DFT results

Formula & Space group & Case & Functional & Remark & Result \\
\hline
Ge4SeS3 & P-1 & Cu on Ge's site, an ordered alloy, on the 2i site with 2 S + 1 Se neighbours at a mean 2.48 Å & hybrid DFT (HSE06) & a charge may not be stable; this method missed its lab check & q_min (lowest stable charge state) -3 e \\
aqueous complexation of the [Fe(C₂H₄NO₂)₂(H₂O)₂]⁺ cation by the C₂H₄NO₂⁻ anion to produce [Fe(C₂H₄NO₂)₃] + 2 H₂O & - & ligand, in any protonation state: glycinate & ωB97M-V/SMD//B3LYP-D4 with no outer waters & this method missed its lab check; the method's mean absolute error on like measurements is 9.3 log units & base-10 logarithm of the binding constant K at 25 °C 16.2; standard Gibbs free energy of reaction at 25 °C -92.4 kJ mol⁻¹ \\
clean hexagonal La₂O₃(0001) & - & etch step SOCl2(g) → Cl (on 2 La) + SOCl (on 1 La and 1 O), with the surface's La-O formed (SOCl2 breaking its S-Cl bond), simulation box with 1.20 nm² in-plane area & r²SCAN+rVV10 & the adsorbed state is a chemically bound adduct; the path starts from an adduct & zero-point contribution to the adsorption energy of the reactant 0.03 eV \\
Ge₄Se₃S & P1̄ & substitutional Ir impurity at the Ge site (Ir_Ge), ordered alloy, 2i site coordinated by 1 S and 2 Se, mean distance 2.53 Å & r²SCAN+rVV10 & the spin is unsure & Ir local moment for q = -2 (PAW sphere) 0.24 μB \\